Calculated properties

Within RPBE, a complex of a B-site vacancy and O incorporated on the N sublattice in h-boron nitride (at the experimental lattice constants, -1 charge state, C_2v symmetry) is found to have an average distance between the defect O atom and 2 neighboring B atoms of 1.375 angstrom.